Simulation summary

Calculations on a slab model of the tetragonal ZrO2 (101) surface (P42/nmc, free-standing, 5 cation layers) (H2O adsorbed on both surfaces at 2 per 45 Å² each, indexed to lattice parameters 3.6, 3.6 and 5.2 Å) with r2SCAN+rVV10 (remark: not checked against measurements) yield a tensile surface stress along the 7.19 Å in-plane lattice vector (compression negative) of 2.85 N/m, a tension-positive surface stress at right angles to the cell's 7.19 Å side of 3.38 N/m and an absolute shear surface stress along the 7.19 Å lattice vector of 0.01 N/m.